DFT results

| Crystal | Theory | Remark | Rate per path of the adatom exchange mechanism with a surface-layer atom at 25 °C [s⁻¹] | Rate per path of the adatom exchange mechanism with a surface-layer atom at 100 °C [s⁻¹] | Rate per path of the adatom exchange mechanism with a surface-layer atom at 250 °C [s⁻¹] | Rate per path of the adatom exchange mechanism with a surface-layer atom at 400 °C [s⁻¹] |
|---|---|---|---|---|---|---|
| W monomer on Cu(111) with a quarter of the first-layer atoms replaced by Co | transition-state theory on r²SCAN+rVV10 | not checked against measurements; the adatom is metastable, as it's lower once it enters or rearranges the surface; the added element's arrangement is assumed; the prefactor is assumed, and may be tenfold off | 1.5e-05 | 0.066 | 1000 | 220000 |